PBEsol+DMFT run on CoRhMnGe [F-43m, cubic] finished: highest long-lived on-site d-electron moment in the paramagnetic (PM) phase = 3.683 μ_B, max. d-shell μ_inst = 3.817 μ_B
r²SCAN run on CoNi4Al5 [P3m1], at 8 GPa finished: near-Fermi-level density of states (DOS, window half-width ≈ 0.2 eV) = 0.558 states/eV per atom, spin polarization near E_F = -23.60 %, max. atomic spin moment m_s = 1.498 μ_B
LDA run on B2 NiMn [Pm-3m], +0.5% biaxial strain in the (001) plane finished: near-Fermi-level density of states (DOS, window half-width ≈ 0.2 eV) = 0.965 states/eV per atom, avg. Fermi velocity v_F = 2.997 10⁵ m/s, spin polarization near E_F = -40.57 %, max. atomic spin moment m_s = 3.276 μ_B, E_MCA (positive: easy axis, negative: easy plane) = 0.016 meV per atom, magnetocrystalline anisotropy energy per unit volume (positive values favor an easy axis) = 0.222 MJ/m³
AM05 run on SnPb2SSe2 [P-3m1, trigonal] finished: ΔH_f = -0.57 eV per atom
HSE06 run on CsTmTe2 [R-3m, rhombohedral] finished: max. atomic spin moment m_s = 1.987 μ_B
PET-OMat-S (machine-learned potential) run on Rb2UBr6 [Fm-3m], +4.5% biaxial strain in the (001) plane, other dimensions held finished: E_strain = 7.544 meV per atom, direction-averaged in-plane stress σ_ip (positive for tension) = 0.594 GPa
r²SCAN run on CuPdTi2Hf2 [Cmmm, orthorhombic], -3.6% biaxial strain in the (001) plane finished: near-Fermi-level density of states (DOS, window half-width ≈ 0.2 eV) = 0.624 states/eV per atom, E_strain = 26.89 meV per atom, direction-averaged in-plane stress σ_ip (positive for tension) = -7.170 GPa
HISS run on Fe2ZnSn4 [R-3m] (remark: not the ground state) finished: near-Fermi-level density of states (DOS, window half-width ≈ 0.2 eV) = 0.350 states/eV per atom, spin polarization near E_F = -11.40 %, max. atomic spin moment m_s = 2.759 μ_B
PET-OMat-S (machine-learned potential) run on MgHg2Hf3Ti3Ag3 [Cmm2], -0.5% uniaxial strain along [010] finished: cell volume per atom = 19.5 Å^3/atom
PBEsol run on orthorhombic SnAg3, +2% biaxial strain in the (100) plane, other dimensions held finished: near-Fermi-level density of states (DOS, window half-width ≈ 0.2 eV) = 0.291 states/eV per atom, E_strain = 9.139 meV per atom, direction-averaged in-plane stress σ_ip (positive for tension) = 3.767 GPa
vdW-DF3-opt2 run on TlCaSbBr6 [P312] finished: theoretical energy band gap = 2.48 eV
MACE-MPA-0 (machine-learned potential) run on LuOH [F-43m, cubic] (remark: without LO-TO splitting) finished: highest-frequency Γ mode without LO–TO splitting = 1044 cm^-1
r²SCAN run on HfPdAg [I4mm] finished: cell volume per atom = 17.5 Å^3/atom
revM06 run on RhThAs [F-43m, cubic], on the lattice of ThRhSb finished: theoretical minimum direct band gap = 2.104 eV
r²SCAN run on PSO [I4/mmm, tetragonal] finished: theoretical energy band gap = 0.00 eV
rev-vdW-DF2 run on AgNCO [P21/m, monoclinic] finished: ΔH_f = -0.29 eV per atom [experiment: formation enthalpy = -21.2 kcal/mol (cyanate, single crystal)]